Q: What does r²SCAN give for cubic ordered Mo0.75W0.25 (space group Fm-3m, #225) (remark: without LO-TO splitting)?
A: The top zone-centre optical mode is 231 1/cm.

Task: estimate the rVV10 result for monoclinic SnSSe (space group P21/m, #11) (remark: without LO-TO splitting).
Answer: top zone-centre optical mode 281 1/cm

Task: estimate the GGA-PBEsol result for cubic MgCo2In (space group Fm-3m, #225) (remark: without LO-TO splitting).
Answer: top zone-centre optical mode 308 1/cm

Q: What does r²SCAN give for tetragonal FeCd2Ag (space group P4/mmm, #123) ((001)-plane biaxial strain: +2%) (remark: doubtful: the differences between the cells may be largely numerical noise or rounding; without LO-TO splitting)?
A: The top zone-centre optical mode is 193 1/cm.

Task: estimate the r²SCAN result for monoclinic Pb4O2SBr2 (space group C2/m, #12) (remark: without LO-TO splitting).
Answer: top zone-centre optical mode 438 1/cm

Task: estimate the PET-OMat-S (machine-learned potential) result for orthorhombic MgSiAsP (space group I212121, #24) (remark: without LO-TO splitting).
Answer: top zone-centre optical mode 445 1/cm

Q: What does PET-MAD-S 1.6 (machine-learned potential) give for WRuCu2 (space group Cmcm) (remark: without LO-TO splitting)?
A: The top zone-centre optical mode is 248 1/cm.

Q: What does GGA-PBEsol give for monoclinic Fr2Ga2As2O (space group C2/m, #12) (remark: without LO-TO splitting)?
A: The top zone-centre optical mode is 614 1/cm.

Task: estimate the r2SCAN+D3(BJ)-ATM result for orthorhombic BaCdLa2O5 (space group Immm, #71) (constrained to the BaMgLa2O5 lattice) (remark: without LO-TO splitting).
Answer: top zone-centre optical mode 954 1/cm

Task: estimate the r2SCAN+D3(BJ) result for rhombohedral aluminum monosulfide (space group R-3m, #166) (remark: without LO-TO splitting).
Answer: top zone-centre optical mode 506 1/cm

Task: estimate the PET-OMat-S+D3(BJ) (machine-learned potential) result for tetragonal CuGa3P2Te2 (space group P-4m2, #115) (remark: without LO-TO splitting).
Answer: top zone-centre optical mode 343 1/cm

Q: What does r²SCAN give for beta-PtO2 (space group Pnnm) (-3% uniaxial strain along [001]) (remark: without LO-TO splitting)?
A: The top zone-centre optical mode is 711 1/cm.
In experiments on unstrained PtO2 (α, P-3m1), the highest zone-centre phonon is 560 cm⁻¹ (Eg, highest of Raman-active modes only, Raman scattering).

Task: estimate the GGA-PBEsol result for monoclinic Ag2Ga2STe3 (space group C2, #5) (pressure: 4.5 GPa) (remark: without LO-TO splitting).
Answer: top zone-centre optical mode 350 1/cm

Q: What does CAM-B3LYP give for KNa2TlBrCl3 (space group Pm) (-3% biaxial strain in the (001) plane) (remark: without LO-TO splitting)?
A: The top zone-centre optical mode is 180 1/cm.

Q: What does PET-MAD-S 1.6 (machine-learned potential) give for tetragonal Ba2IrO4 (space group I4/mmm, #139) ((110)-plane biaxial strain: -1%) (remark: without LO-TO splitting)?
A: The top zone-centre optical mode is 569 1/cm.

Task: estimate the r²SCAN result for cubic Ag3SbO4 (space group P-43n, #218) (remark: without LO-TO splitting).
Answer: top zone-centre optical mode 676 1/cm